Calculated properties

H interstitial in amorphous In-Hf-Zn-O (In:Hf:Zn = 3:1:2), Fermi level at the conduction band minimum, against ½H2 by HISS (remark: a learned potential made the glass; the activation energy is too high, to judge by measurements on In-Ga-Zn oxides) => sample-to-sample standard deviation of the sum of the lowest formation energy and the long-range migration barrier, charge state +1 0.06 eV
ZnInGaO4 (space group R3m), Sb on Zn's site, ordered model, charge +3, no free-carrier scattering, averaged over directions by PBEsol (partly with r²SCAN force constants) + T-matrix and Boltzmann transport (remark: the same calculation in r2SCAN missed its lab check on dopants that give free carriers; the defect's scattering is probably a little low; the real, disordered material conducts heat much less well) => defect concentration for a 50% reduction in lattice thermal conductivity at 300 K 5.5e+20 per cm³
Ta-site Bi in amorphous Ta$_{4}$N, mean over sites by PBEsol on r²SCAN geometries (remark: not checked against measurements; a learned potential made the glass; other atoms move most in some hops; only 2 sites gave a value; sites were chosen for an easy hop of the host's atom) => barrier to jump into a neighbouring Ta vacancy 1.05 eV
reaction Cu(hfac)2(g) + N2H4(g) → Cu(s) + 2 Hhfac(g) + NHNH(g), Hhfac: hexafluoroacetylacetone (enol), hfac: hexafluoroacetylacetonate by optB88-vdW//rev-vdW-DF2 (remark: this method missed its lab check, putting depositions too far uphill) => reaction energy (electronic) 0.44 eV, Gibbs free energy change at 200 °C for gaseous reactants and products each at 1 bar -0.59 eV, Gibbs free energy change at 300 °C for gaseous reactants and products each at 1 bar -0.78 eV, Gibbs free energy change at 400 °C for gaseous reactants and products each at 1 bar -0.96 eV
C(100)-(2×1):H diamond with one H per dimer C, etch step (*C)2(*CH)CH + H2O(g) → (*C)2(*CH)C(OH) + H2(g) (H2O replacing H), 1.01 nm² cell by transition-state theory on rev-vdW-DF2//r²SCAN+rVV10 (remark: r2SCAN+rVV10 missed its lab check on barriers) => common logarithm of the rate in s⁻¹ per empty site for crossing the barrier from the gas at 1 Torr and 25 °C -61.2, common logarithm of the rate in s⁻¹ per empty site for crossing the barrier from the gas at 1 Torr and 250 °C -32.9, common logarithm of the rate in s⁻¹ per empty site for crossing the barrier from the gas at 1 Torr and 600 °C -17.5, log10(k/s⁻¹) for barrier crossing from the adsorbed state at 25 °C -55.0
amorphous Al2O3 on β-Ga2O3(-201), O atom (bonded to 4 Ga at 1.85 to 2.17 Å; 5.0 Å from the defect's centre; 3.4 Å into the β-Ga2O3 from the interface) at an O vacancy (charge 0; 3.1 Å into the β-Ga2O3 from the interface) in a stack by r²SCAN ΔSCF on HSE06 geometries (remark: atoms' shifts narrowly missed their lab check; one small model of the interface; the glass has partly ordered) => core-level O 1s binding-energy shift relative to the mean line inside the β-Ga$_{2}$O$_{3}$ without the defect 0.04 eV
Zr(cyclo[C(CH2)CHCHCHCH])(MeCp) adsorbed on Al-terminated D023-ZrAl3(110) by rev-vdW-DF2 (remark: this method missed its lab check) => E$_{form}$ (ref. Zr(s), CH$_{4}$(g), H$_{2}$(g)) 10.32 eV
wurtzite AlN (space group P63mc), Li on Al's site next to Si on Al's site, charge 0, spin 1/2, about C1 symmetry, nucleus: Al with 4 N at 1.86 to 1.92 Å, 1.88 Å from the atom with the most spin by DD-PBE0 on HSE06 geometries (remark: the isotropic part lacks core polarization) => ²⁷Al Fermi contact coupling A$_{iso}$ -28.4 MHz, b(²⁷Al) = (A$_{∥}$ − A$_{iso}$)/2 1.20 MHz
a-InZnO (In:Zn = 1:2), Zn atom (bonded to 5 O; to 4 O without the defect; 3.90 Å from the defect) at an O vacancy (charge +2; the missing O was bonded to 2 In and 2 Zn; nearest metals In at 2.4 Å, Zn at 2.5 Å, Zn at 2.7 Å, In at 2.8 Å and Zn at 2.9 Å) by LAK on r²SCAN geometries (remark: such values missed their lab check; a learned potential made the glass; includes a lasting rearrangement of the glass; the sign means little, as η is near 1) => QCC C_Q for Zn-67 -13.7 MHz
single interstitial Ir atom in a-SiOCN:H with 11% H, charge +2, Fermi level at mid-gap, mean over cells' lowest sites by DFT (r2SCAN) (remark: not checked against measurements; the glass is a bond-switching model) => incorporation energy with respect to bulk Ir 6.38 eV, E$_{sol}$ (ref. free Ir atom) -0.73 eV
rutile TiO$_{2}$ (space group P4$_{2}$/mnm), Ti monovacancy, net spin 1 μB at charge -3 and 0 μB at charge -4 by HSE06 + one-dimensional multiphonon theory (remark: one charge is never the lowest (negative U); an unsure charge correction; depends on the cell's size; such values missed their lab check badly, and real capture can be far faster) => direct multiphonon electron capture cross-section at 300 K, charge state -3 4.9e-21 cm², direct multiphonon electron capture cross-section at 150 K, charge state -3 5.4e-22 cm², direct multiphonon electron capture cross-section at 450 K, charge state -3 3.2e-20 cm², nonradiative electron capture coefficient at 300 K, direct multiphonon emission, for a center initially in charge state -3 6.1e-14 cm³/s, activation energy of the electron capture cross-section near 300 K, charge state -3 0.11 eV
β-Si$_{3}$N$_{4}$(0001) with surface densities of 6.0 nm⁻² for NH$_{2}$ and 6.0 nm⁻² for NH, band of the scissor of NH2 bonded to Si (3 modes per cell) at the reacting site after the step N-H* + HfBr4 → N-HfBr3* + HBr, 1.5 nm² cell by DFT-PBEsol (remark: not checked against measurements; the product may have lower forms) => out-of-plane IR intensity per cell 58 km/mol
reaction HfCpCl3* → Hf(cyclo[CCHCHCHCH])Cl3* + H* on Hf/N-terminated HfN(100) by harmonic transition-state theory on r²SCAN+rVV10//rev-vdW-DF2 (remark: the same calculation in rev-vdW-DF2 missed its lab check on barriers) => log10(k$_{1}$/s⁻¹), forward step, T = 200 °C 3.7, log10(k$_{1}$/s⁻¹), forward step, T = 300 °C 5.2, log10(k$_{1}$/s⁻¹), forward step, T = 400 °C 6.3, log10 of the backward rate constant in site⁻¹ s⁻¹ at 300 °C and unit coverages -4.9, log₁₀ of the surface reaction probability per collision from the gas phase at 300 °C 0.0
Rh(CO)$_{2}$ on O-precovered Rh(111) (9.9 O/nm²), 1.01 nm² cell by optB88-vdW//rev-vdW-DF2 (remark: the same calculation in rev-vdW-DF2 missed its lab check on clean surfaces; a ligand is bound by another atom than usual; the search may have missed a lower arrangement of the layer) => change in E$_{ads}$ with respect to the pristine surface (positive = less strongly bound) 0.83 eV
cristobalite-like GeSe$_{2}$ (space group I-42d), Ba atom occupying a Ge lattice site by DD-RSH-CAM (remark: this charge state isn't settled) => nearest-neighbor Ba-Se distance (charge state +4) 3.23 Å, magnitude of the Ba displacement from its lattice site for defect charge +4 2.32 Å, nearest-neighbor Ba-Se distance (charge state +2) 3.19 Å, magnitude of the Ba displacement from its lattice site for defect charge +2 2.19 Å, nearest-neighbor Ba-Se distance (charge state +1) 3.09 Å, magnitude of the Ba displacement from its lattice site for defect charge +1 2.40 Å
aqueous species Fe(C$_{2}$H$_{8}$N$_{2}$)$_{2}$(H$_{2}$O)$_{2}$²⁺, octahedral, quintet, ligand bound by 4 amine N; ligand, in any protonation state: ethylenediamine by B3LYP-D4/C-PCM with 12 explicit outer waters => avg. d(Fe–N_amine) 2.213 Å, mean Fe–O(aqua) distance 2.205 Å, total number of HBs donated to the outer solvating waters 4, number of hydrogen bonds donated to the solute by outer-shell water molecules 2